First-principles data

PBEsol predicts that the bismuth scandium oxide BiSc2O2 [I4/mmm] has an ω_ln including spin–orbit interaction of 6.0 meV, a London penetration depth λ_L in the clean limit, including SOC of 54 nm, a clean-limit coherence length with SOC of 2766 nm and a λ × mean-squared phonon energy with spin-orbit interaction of 83 meV².

PBEsol gives LiSb2Te4 [R-3m] an ω_ln including spin–orbit interaction of 7.6 meV, a London penetration depth λ_L in the clean limit, including SOC of 75 nm, a clean-limit coherence length with SOC of 1267 nm and a λ × mean-squared phonon energy with spin-orbit interaction of 59 meV².

PBEsol predicts that NiAs-type scandium monotelluride has an ω_ln including spin–orbit interaction of 13.1 meV, a London penetration depth λ_L in the clean limit, including SOC of 72 nm, a clean-limit coherence length with SOC of 3316 nm and a λ × mean-squared phonon energy with spin-orbit interaction of 107 meV².

PBEsol gives AuSb2 [Pa-3] an ω_ln including spin–orbit interaction of 7.5 meV, a London penetration depth λ_L in the clean limit, including SOC of 51 nm, a clean-limit coherence length with SOC of 2303 nm and a λ × mean-squared phonon energy with spin-orbit interaction of 46 meV².

PBEsol gives anti-ThCr2Si2-type BiLa2O2 an ω_ln including spin–orbit interaction of 4.8 meV, a London penetration depth λ_L in the clean limit, including SOC of 70 nm, a clean-limit coherence length with SOC of 2488 nm and a λ × mean-squared phonon energy with spin-orbit interaction of 50 meV².

PBEsol gives Nb2Te2S [P2_1/m] an ω_ln including spin–orbit interaction of 14.8 meV, a London penetration depth λ_L in the clean limit, including SOC of 117 nm, a clean-limit coherence length with SOC of 443 nm and a λ × mean-squared phonon energy with spin-orbit interaction of 180 meV².